| Compound | Case | Functional | Remark | Result |
|---|---|---|---|---|
| clean W(110) surface | reaction MoO2Cl2 → MoO2Cl* + Cl* at a full inhibitor layer of aniline (bound by aniline → C6H6N* + ½ H2; 2.7 per nm²), less one molecule per cell,, 1.48 nm² cell, gas at 10 Pa | transition-state theory on rev-vdW-DF2//r²SCAN+rVV10 | not checked against measurements; the product can fall back, so it assumes a further step that takes 1 s; with estimated vibrations | log10 of the net rate per site in s⁻¹ at 250 °C, ignoring competing reactions -2.5; log10 of the net rate per site in s⁻¹ at 400 °C, ignoring competing reactions -1.9; log10 of the net rate per site in s⁻¹ at 550 °C, ignoring competing reactions -1.6 |
| amorphous HfO2 with 6.7 OH per nm² | reaction O-H* + HfCl4 → O-HfCl3* + HCl at a full inhibitor layer of 1,2,4-triazole (bound by triazole + OH* → C2H2N3* + H2O; 4.2 per nm²), 1.19 nm² cell | ωB97M-V//r²SCAN+rVV10 | not checked against measurements; one patch of a glass that a learned potential made | reaction energy between isolated reactants and isolated products 0.88 eV |
| clean Cu(111) surface | reaction Ru(tmm)(CO)3 → Ru(tmm)(CO)2* + CO* (Ru(tmm)(CO)3 = tricarbonyl(trimethylenemethane)ruthenium) at a full inhibitor layer of octylphosphonic acid (bound by OctPO3H2 → PC8H18O3* + ½ H2; 5.4 per nm²), 1.48 nm² cell, gas at 10 Pa | transition-state theory on rev-vdW-DF2//r²SCAN+rVV10 | not checked against measurements; a surface atom is drawn up, over an unknown barrier; from a constrained structure, not a true saddle; the inhibitors move aside, over an unknown barrier; with estimated vibrations | log10 of the first-order rate constant for reaction of the adsorbed species, in s⁻¹, at 250 °C -52.0 |
| pristine TiN(100) | reaction [C3H3N2]* + Ru(EtCp)2 → EtCp* + [C3H3N2]Ru(EtCp)* (Ru(EtCp)2 = bis(ethylcyclopentadienyl)ruthenium) at a full inhibitor layer of imidazole (bound by imidazole → C3H3N2* + ½ H2; 3.9 per nm²), 1.78 nm² cell, gas at 10 Pa | transition-state theory on r²SCAN+rVV10 | not checked against measurements; from a constrained structure, not a true saddle; other bonds change too; the product can fall back, so it assumes a further step that takes 1 s; with estimated vibrations | log10 of the net rate per site in s⁻¹ at 150 °C, ignoring competing reactions -10.1; log10 of the net rate per site in s⁻¹ at 250 °C, ignoring competing reactions -9.2; log10 of the net rate per site in s⁻¹ at 350 °C, ignoring competing reactions -9.9 |
| dried amorphous SiO2 surface exposing strained Si sites (free OH density 1.4 nm⁻²) | tricarbonyl(trimethylenemethane)ruthenium adsorbed on a full inhibitor layer of butanethiol (bound by BuSH → C4H9S* + H*; 0.7 per nm²), 1.45 nm² cell | optB88-vdW//r²SCAN+rVV10 | not checked against measurements; one patch of a glass that a learned potential made; the slab has a lower form | molecular E_ads, negative for exothermic adsorption -0.86 eV |
| clean Ru(0001) surface | reaction [C4H8S]H* + RuO4 → [C4H8S]ORuO2(OH)* at a full inhibitor layer of butanethiol (bound by BuSH → C4H9S* + ½ H2; 5.7 per nm²), 1.57 nm² cell, gas at 10 Pa | transition-state theory on rev-vdW-DF2//r²SCAN+rVV10 | not checked against measurements; each molecule is taken to wait as the bound ion; the adsorbed precursor is ionized, so this holds only at about one per cell; with estimated vibrations | log10 of the first-order rate constant for reaction of the adsorbed species, in s⁻¹, at 250 °C -1.0 |